DFT results

We ran DFT (r2SCAN) on BaCu₃Ge₂ [C2/m] and found that its unscreened plasma energy of the conduction electrons is 4.12 eV, its unscreened plasma energy (minimum over polarisation directions) is 2.34 eV, its lowest bulk plasmon energy is 12.24 eV, its −Re(ε)/Im(ε) at a wavelength of 633 nm is 0.15, its solar absorptance of an opaque sample is 44 % and its luminous transmittance T_lum for a 10 nm thin film is 32 %.

When Ca2Rh2Zn15 [R-3m] is calculated with DFT (r2SCAN), the real relative permittivity (n² − k²) at 633 nm is -13 and the ε_2 at 633 nm is 19.

We ran r²SCAN+rVV10 on Ba₄P₄Si [P-43n] and found that its occupation n_5p per Ba atom is 6.0, its VBM-referenced center of mass of the occupied Ba 5p partial DOS is -12.98 eV, its occupation n_3p per Si atom is 2.6, its occupation n_3p per P atom is 4.6 and its VBM-referenced center of mass of the occupied P 3p partial DOS is -1.36 eV.

When BaLuSi4N7 [P63mc] is calculated with DFT (r2SCAN), the mean Bader basin volume V_Bader of Ba is 21.5 Å^3, the mean Bader basin volume V_Bader of Lu is 11.7 Å^3, the mean Bader basin volume V_Bader of Si is 3.4 Å^3 and the mean Bader basin volume V_Bader of N is 15.2 Å^3.

When Ba₂CrO₆W [I4/mmm] is calculated with r²SCAN+U, the E_hull is 55 meV/atom and the density is 7.29 g/cm³.

When Ag₂O₆Pd₂Rh [C2/m] is calculated with DFT (r2SCAN), the plasma energy ħω_p is 1.37 eV, the RMS Fermi velocity is 1.40 ×10⁵ m/s, the ρλ is 43.9 ×10⁻¹⁶ Ω m², the minimum plasma frequency is 0.93 eV, the maximum plasma energy ħω_p is 1.84 eV and the figure of merit ρλ along the optimal transport axis is 26.8 ×10⁻¹⁶ Ω m².

We ran r²SCAN with spin–orbit coupling on LiSb(BO3)2 [P21/c] and found that its spin splitting of the valence band is 0.00 meV, its α (VB spin splitting) is 0.00 eV Å, its conduction-electron spin splitting is 0.00 meV and its k-linear conduction-band spin-splitting coefficient is 0.00 eV Å.

We ran DFT (r2SCAN) on Cu₈Mg₃Zr [P3m1] and found that its width of the photon-energy range with hyperbolic dispersion is 0.00 eV and its mean interband ε″ (800–2500 nm) is 65.

We ran DFT (r2SCAN) on AgAuO₄Pt [Imma] and found that its calculated band-gap energy is 0.00 eV.

We ran r²SCAN+rVV10 on K2PbI2F2 [I4/mmm] and found that its m* of holes parallel to the (001) plane is 0.86 m0.

When Cs₃K₂O₆Tc [C2/m] is calculated with DFT (r2SCAN), the density of states effective mass for electrons is 1.9 m0, the effective density of states in the conduction band at 300 K is 6.6e+19 per cm³, the E_CB2 − E_CB1 is 0.18 eV, the hole mass is 6.0 m0, the hole DOS effective mass is 16 m0 and the effective density of states for holes at T = 300 K is 1.7e+21 per cm³.

We ran r²SCAN shifted to the HSE06 gap with spin–orbit coupling on Bi₂CuO₆Sb [P2₁/c] and found that its static refractive index n(0) is 2.41, its electronic contribution to the dielectric constant is 5.80, its index of refraction n for 589 nm light is 2.58, its Δn(λ → ∞) is 0.107, its optical birefringence at 589 nm is 0.185 and its direct absorption onset at α = 1 μm⁻¹ is 2.60 eV.

We ran hybrid DFT (HSE06) on C₁₂H₂₈N₆NiS₂ [P-1] and found that its calculated band-gap energy is 4.58 eV.

When calcium selenate [Cmcm] is calculated with DFT (r2SCAN), the E_hull is 0.0 meV/atom, the E_coh per atom is 4.47 eV per atom and the density is 3.64 g/cm³. Experimentally, CaSeO4 (tetragonal, I41/a) has a density of 3.93 g/cm³.

When Cu3Se2Cl2 [P2/m] is calculated with DFT (r2SCAN), the electric field gradient V_zz at Se is 41.7 ×10²¹ V/m², the electric field gradient asymmetry η at the selenium nucleus is 0.22, the electric field gradient V_zz at Cl is 6.33 ×10²¹ V/m², the electric field gradient asymmetry η at the chlorine nucleus is 0.17, the absolute value of the nuclear quadrupole coupling constant of chlorine is 12.5 MHz and the position of the highest-frequency peak in the chlorine NQR spectrum is 6.28 MHz.

When B₂BaO₆Zn₂ [P2₁2₁2₁] is calculated with r²SCAN shifted to the HSE06 gap, the RI at 589 nm (along a) is 1.74, the refractive index at 589 nm for light polarized along b is 1.71 and the refractive index at 589 nm for light polarized along c is 1.74.